Calculated properties

When Sb1 Te1 Zn2 (Amm2, orthorhombic) is calculated with MACE-MPA-0 (machine-learned potential), the shear modulus (Hill average) is 14.62 GPa, the Young's modulus (Hill average) is 38.43 GPa, the Poisson's ratio (Hill average) is 0.315, the longitudinal speed of sound in a polycrystal is 2.858 km/s, the transverse speed of sound in a polycrystal is 1.486 km/s and the elastic Debye temperature is 172.0 K. When F6 Sr1 Te1 (Fm$\bar{3}$m, cubic) is calculated with SevenNet-0 (machine-learned potential), the shear modulus (Hill average) is 14.06 GPa, the Young's modulus (Hill average) is 37.77 GPa, the elastic constant C11 is 106.3 GPa, the elastic constant C12 is 6.94 GPa, the elastic constant C44 is 3.78 GPa and the Poisson's ratio (Hill average) is 0.343. We ran PET-OMAD-S (machine-learned potential) on Nb1 Si2 W1 (P4mm, tetragonal) and found that its shear modulus (Hill average) is 97.30 GPa, its Young's modulus (Hill average) is 250.1 GPa, its elastic constant C11 is 277.3 GPa, its elastic constant C12 is 149.7 GPa, its elastic constant C13 is 146.5 GPa and its elastic constant C33 is 310.4 GPa. We ran MACE-MPA-0 (machine-learned potential) on C1 Hf2 N4 (P$\bar{3}$m1, trigonal) and found that its shear modulus (Hill average) is 38.89 GPa, its Young's modulus (Hill average) is 107.7 GPa, its elastic constant C11 is 222.6 GPa, its elastic constant C12 is 140.9 GPa, its elastic constant C13 is 104.5 GPa and its elastic constant C33 is 259.8 GPa. When Cu2 Si1 Te3 (Cmc2$_1$, orthorhombic) is calculated with DFT-PBEsol, the shear modulus (Hill average) is 27.21 GPa, the Young's modulus (Hill average) is 71.10 GPa, the Poisson's ratio (Hill average) is 0.307, the longitudinal speed of sound in a polycrystal is 4.076 km/s and the transverse speed of sound in a polycrystal is 2.153 km/s. When MgB$_2$O$_4$ (magnesium metaborate) (C2/c, monoclinic) is calculated with SevenNet-l3i5 (machine-learned potential), the shear modulus (Hill average) is 73.82 GPa, the Young's modulus (Hill average) is 187.4 GPa, the Poisson's ratio (Hill average) is 0.270, the longitudinal speed of sound in a polycrystal is 8.550 km/s, the transverse speed of sound in a polycrystal is 4.802 km/s and the elastic Debye temperature is 790.7 K. When Al1 Cd1 Ge1 N3 (P2$_1$, monoclinic) is calculated with SevenNet-l3i5 (machine-learned potential), the shear modulus (Hill average) is 76.42 GPa, the Young's modulus (Hill average) is 197.4 GPa, the highest zone-centre vibration of the computed cell is 755.4 cm⁻¹, the Poisson's ratio (Hill average) is 0.291, the longitudinal speed of sound in a polycrystal is 6.791 km/s and the transverse speed of sound in a polycrystal is 3.684 km/s. We ran DFT-PBEsol on chalcopyrite silver aluminum selenide and found that its shear modulus (Hill average) is 18.29 GPa, its Young's modulus (Hill average) is 49.97 GPa, its elastic constant C11 is 80.55 GPa, its elastic constant C12 is 54.70 GPa, its elastic constant C13 is 54.05 GPa and its elastic constant C33 is 73.02 GPa.